Calculated properties

1. hexagonal Al$_{3}$RhMg$_{3}$Si$_{2}$ in P-62m: r2SCAN states at the Fermi level per eV per atom of its element (Rh 4d) 0.24, states at the Fermi level per eV per atom of its element (Al 3p) 0.41, states at the Fermi level per eV per atom of its element (Si 3p) 0.69